DFT results

| compound | space group | case | method | remark | result |
|---|---|---|---|---|---|
| O at the Σ5 (001) twist grain boundary in fcc Al | - | one solute atom per 0.80 nm² | DFT (PBEsol) | the same calculation in r2SCAN missed its lab check | E_seg at the most stable segregation site, relative to an interstitial site in bulk Al (negative if bound) -0.15 eV |
| elementary step cyclo[CH(SiI3)CHCHCHCH]* → C5H5* + SiI3* on HfSi(210) (Si termination, cell axes b < c < a) | - | - | optB88-vdW//rev-vdW-DF2 | not checked against measurements; an adsorbate has partly split | reaction energy for separately adsorbed reactants and products -1.54 eV |
| beta-Ga2O3 | - | cadmium-on-gallium substitution, octahedral Ga site, charge -1, no free-carrier scattering, 1e20 defects/cm³ | r²SCAN + T-matrix and Boltzmann transport | this method missed its lab check on dopants that give free carriers; the defect's scattering is probably a little low; the longest shear waves are probably too slow | average defect scattering rate of 1 THz phonons from the force-constant difference alone 0.19 ns⁻¹ |
| TiN(001)/m-ZrO2(010)/TiN(001) stack with 5.5 extra O atoms per nm² | - | Zr atom (bonded to 7 O at 2.05 to 2.34 Å; 3.5 Å from the defect's centre; 3.2 Å into the monoclinic ZrO2(010) from the electrode's outer plane) at Y on Zr's site (2.9 Å into the monoclinic ZrO2(010) from the electrode's outer plane) in a stack | PBEsol ΔSCF on r²SCAN geometries | atoms' shifts narrowly missed their lab check; one small model of the interface; without the defect, a final state screened by an electron from the metal, up to 1 eV under the poorly screened one; a final state screened by an electron from the metal, up to 1 eV under the poorly screened one | Zr 3d core-level shift relative to the same atom in the defect-free structure -0.04 eV; Zr 3d initial-state shift referenced to the same atom without the defect -0.17 eV; Zr 3d chemical shift due to final-state effects, relative to the same atom in the defect-free system 0.13 eV |
| short-circuited Ru(0001)/ZrO2(111)/Ru(0001) capacitor with a polar Pca2_1 film | - | 6 cation planes thick, hcp Ru strained to fit the film, abrupt single-domain model, polarization counted from cubic fluorite, with 1/2 N added for each outermost cation at its top interface, polarized toward the top interface | HSE06 band edges on the r²SCAN+rVV10 line-up | this method missed its lab check | φ_Bn at the interface where P points from the electrode into the film 2.10 eV; φ_Bn at the interface where P points from the film into the electrode 2.45 eV; hole Schottky barrier height with polarization pointing away from the interface 3.43 eV; hole Schottky barrier height with polarization pointing toward the interface 3.08 eV |
| aminated m-HfO2(001) (3.8 μ-NH2 nm⁻², 3.8 μ-OH nm⁻²) | - | C atom (in C8H25N4Sn; bonded to 3 H and N; 1.8 Å above the adsorbate-free surface's top heavy atom; one of 2 alike) of reacted Sn(NMe2)4 (turned into C8H25N4Sn (with H from the slab, on Hf and N)), coverage 0.95 per nm² | HSE06 ΔSCF on r²SCAN+rVV10 geometries | its lab check passed, but had no case like this; the surface is metastable, as it has a lower form; other products may be lower | BE(C 1s) relative to E_vac of the surface prior to adsorption (single-line experimental calibration) 290.48 eV |
| Ta(CH3O)(NH2)* + CH3OH* formation from Ta(CH3OH)(CH3O)(NH2)* on the (10-11) plane of ε-TaN with a terminating N layer | - | - | r²SCAN+rVV10//rev-vdW-DF2 | the same calculation in rev-vdW-DF2 missed its lab check | energy barrier for the surface reaction from the adsorbed initial state 0.73 eV |
| Hf atom occupying the N lattice site of a freestanding h-BN single layer | - | - | r²SCAN+rVV10 | the same atoms are lower as another defect; depends on the cell's size; a lower bound, as the guest's own compounds aren't counted; not checked against measurements | defect formation energy in the neutral charge state, B-rich limit, hcp Hf reference 8.13 eV; defect formation energy in the neutral charge state, N-rich limit, hcp Hf reference 10.82 eV |
| (10-10)-oriented AlN whose outermost Al atoms each carry one NH2 and whose outermost N atoms each carry one H | - | surface N atom (bonded to 2 H and Al, and to B of the adsorbate; donating 2 H bonds to N; 0.1 Å above the adsorbate-free surface's top heavy atom) beside intact adsorbed BCl3, coverage 1.08 per nm² | r²SCAN+rVV10 | - | nitrogen–hydrogen bond length 1.03 Å; nitrogen–aluminum bond length 1.95 Å; d(N–B_ads) 1.58 Å; shortest donated H-bond distance d(H···N) 2.25 Å |
| CdTe (space group F-43m) doped with 9.0×10²⁰ cm⁻³ N occupying 6.25% of the Te sublattice | - | periodic array of neutral dopants, at the undoped r2SCAN+rVV10 lattice, no spin-orbit coupling | r2SCAN meta-GGA | the same calculation in HSE06 missed its lab check | calculated Δ(E_C − E_V) of the pristine host with the same density p of jellium-compensated holes 0.028 eV; absorption-edge upshift ΔE (undoped host + jellium, same hole concentration p) 0.413 eV; optical mass of the pristine host at the same hole density with compensating jellium 0.644 m₀; unscreened plasma energy E_p of the host crystal with the same hole density compensated by jellium instead of dopant ions 1.39 eV |
| reactant complex of the gas-phase protolysis Ni(EtCp)2 + N2H4 → Ni(NH2NH)(EtCp) + EtCpH | - | triplet; EtCpH: 1-ethylcyclopentadiene | ωB97X-D3(BJ) | - | entropy difference ΔS vs. free reactants (298 K, 1 bar) -141.7 J/(mol K); sum of Hirshfeld atomic charges Σq over the fragment from reactant 1 -0.01 e; sum of atomic spin populations over the first reactant 2.00 |
| H interstitial near the GeO2–Ge(001) interface | - | 0.3 Å into the amorphous GeO2 from interface 2, bonded to 1 O at charge +1, bonded to 1 O at charge -1 | TASK | one site in one model; a metastable level in HSE06; the H stays a proton, with its electrons on the stack's own atoms; the same calculation in HSE06 missed its lab check | +1/0 trap level above the germanium valence band edge 0.65 eV |
| amorphous InGaZnO4 surface with OH at an areal density of 6.9 nm⁻² | - | Zr atom (in C12H33N4Zr; bonded to 4 N, and to 2 O of the surface) of reacted Zr(NEtMe)4 (turned into C12H33N4Zr (with H from the slab, on Ga and O)), coverage 0.43 per nm² | PBEsol ΔSCF on r²SCAN+rVV10 geometries | not checked against measurements; one small patch, and a learned potential made the glass; the surface is metastable, as it has a lower form; other products may be lower; less sure for a transition metal in a compound | core-level Zr 3d5/2 binding-energy shift (relative to Zr bonded to 4 N in gaseous Zr(NEtMe)4) 0.15 eV |
| Al2Cu | #140 | rhenium impurity atoms dissolved, rich limits set by the pure elements or spontaneous vacancies, ignoring other compounds | optB86b-vdW on r²SCAN geometries | the same calculation in r2SCAN missed its lab check | Q (V_Al mechanism, equilibrium, Cu-rich, from the most stable site) 2.54 eV; Al-rich equilibrium activation enthalpy of diffusion via V_Al, with its most stable site as the zero of energy 3.50 eV |
| wurtzite GaN | P63mc | Cu on Ga's site, neutral, 2 unpaired electrons, 1e20 defects/cm³, averaged over directions | HSE06 (partly with r²SCAN force constants) + T-matrix and Boltzmann transport | the same calculation in r2SCAN missed its lab check; leaves out scattering by the defect's spin or reorientation; rough, as its electronic state depends on the k-points | lattice thermal conductivity suppression (1 − κ_L/κ_L,0) at 300 K 55 %; defect-induced thermal resistivity at 300 K 5.0 m K/kW |
| Bi at the Cu Σ11 (332) symmetric tilt GB with [1-10] tilt axis (fcc) | - | substituting for Cu 1.1 Å from the boundary plane, one solute atom per 1.20 nm² | r2SCAN meta-GGA | this method missed its lab check | energy change on moving the solute from a substitutional site in bulk Cu to the segregation site -0.81 eV |